An O atom (bonded to 1 In, 1 Ga and 2 Zn at 1.86 to 2.34 Å) in low-density a-InGaZnO4 (ρ = 4.75 g/cm³) (defect-free, melt-quenched sample 8) was studied in LAK on r²SCAN geometries (remark: such values missed their lab check; a learned potential made the glass), where its quadrupole coupling C_Q of ¹⁷O equals 2.66 MHz.
An O atom (bonded to 2 In and 1 Ga; 2.77 Å from the defect) at an O vacancy holding one H (charge -1; as H on metal; the missing O was bonded to 3 In; nearest metals In at 1.5 Å, In at 2.2 Å, Ga at 2.5 Å, In at 2.7 Å and In at 3.5 Å) in amorphous multicomponent oxide with In, Ga and Zn cations in a mole ratio of 3:1:2 was studied in LAK on r²SCAN geometries (remark: such values missed their lab check; a learned potential made the glass; it may ionize in a larger cell; metals trap two of the electrons, and in HSE06 such forms are almost never as stable as charge +1; includes a lasting rearrangement of the glass), where its quadrupole coupling C_Q of ¹⁷O equals 4.55 MHz.